Compound; Space group; System; Functional; Result
α-PbBiVO5; -; -; GGA-PBEsol; "min. optical phonon freq. at Γ (imag. as negative) 42.29 cm^-1; one-third of the trace of the high-frequency dielectric tensor 5.370; n_∞ (orientational average) 2.317"
GaVO4 (gallium vanadate); #227; -; HSE; min. optical phonon freq. at Γ (imag. as negative) 119.0 cm^-1
B1 indium(III) nitride; -; uniaxial strain ε = +3% along [110]; GFN1-xTB (tight binding); min. optical phonon freq. at Γ (imag. as negative) 237.0 cm^-1
LaTaNbPt2; #119; -; GGA-PBEsol; min. optical phonon freq. at Γ (imag. as negative) 62.89 cm^-1
In3S2; #166; in the Sc3S2 lattice; HSE; min. optical phonon freq. at Γ (imag. as negative) 80.21 cm^-1
YCu2Al3; #191; sheared by +4.5% between the [0001] and [11-20] axes; GGA-PBEsol; min. optical phonon freq. at Γ (imag. as negative) 120.3 cm^-1
MnNi4Ga3; #166; -; PET-OMat-S (machine-learned potential); min. optical phonon freq. at Γ (imag. as negative) 81.78 cm^-1
Zn2HgPI3; #6; -; GGA-PBEsol; "min. optical phonon freq. at Γ (imag. as negative) 25.98 cm^-1; one-third of the trace of the high-frequency dielectric tensor 6.358; n_∞ (orientational average) 2.522"
NbTi2; #227; -; SevenNet-l3i5 (machine-learned potential); min. optical phonon freq. at Γ (imag. as negative) -30.24 cm^-1
Pb2MgSSe2; Imm2; -; GGA-PBEsol; min. optical phonon freq. at Γ (imag. as negative) 39.97 cm^-1
BaPdGe3; #107; -; GGA-PBEsol; min. optical phonon freq. at Γ (imag. as negative) 98.79 cm^-1
AlPOTeSe2; P1; -; GGA-PBEsol; "min. optical phonon freq. at Γ (imag. as negative) 45.18 cm^-1; one-third of the trace of the high-frequency dielectric tensor 7.019; n_∞ (orientational average) 2.649"
SnPbGe2Si8; #1; (010) in-plane biaxial strain of +1.2%; r²SCAN; min. optical phonon freq. at Γ (imag. as negative) 62.61 cm^-1
TaIr2Cu; #139; (001) in-plane biaxial strain of +1.6%; r²SCAN; min. optical phonon freq. at Γ (imag. as negative) 138.3 cm^-1
NaAuBaSe2; #13; in the NaAuPbSe2 lattice; GGA-PBEsol; "min. optical phonon freq. at Γ (imag. as negative) 35.91 cm^-1; one-third of the trace of the high-frequency dielectric tensor 6.307; n_∞ (orientational average) 2.511"
Y3PdZn2; P-3m1; -; HSE; min. optical phonon freq. at Γ (imag. as negative) 55.47 cm^-1
Ca2SrHf2O7; I4/mmm; -; r²SCAN; min. optical phonon freq. at Γ (imag. as negative) -108.2 cm^-1
VPt5; Cmmm; on the lattice of TiPt5; r²SCAN; min. optical phonon freq. at Γ (imag. as negative) 88.22 cm^-1
hexagonal yttrium disilicide; -; sheared by +3.6% between the [0001] and [1-100] axes; vdW-DF-cx; min. optical phonon freq. at Γ (imag. as negative) 126.2 cm^-1
Ca2SnO4; Pbam; +3% biaxial strain in the (001) plane; HISS; min. optical phonon freq. at Γ (imag. as negative) 104.6 cm^-1
Ba2ScNaO4; #123; -; DFT-LDA; min. optical phonon freq. at Γ (imag. as negative) 72.00 cm^-1
ZnInGaGeN4; #6; -; r²SCAN; min. optical phonon freq. at Γ (imag. as negative) 105.3 cm^-1
ZrPdAg2; #139; -; GGA-PBEsol; "min. optical phonon freq. at Γ (imag. as negative) 116.2 cm^-1; phonon-limited basal-plane resistivity at room temperature 36.76 μΩ-cm; c-axis electron-phonon resistivity at room temperature 114.1 μΩ-cm; electron-phonon coupling constant λ 0.575; 300 K electron mean free path 4.786 nm"
KIrS2; R-3m; -; GGA-PBEsol; "min. optical phonon freq. at Γ (imag. as negative) 109.1 cm^-1; one-third of the trace of the high-frequency dielectric tensor 9.118; n_∞ (orientational average) 3.019"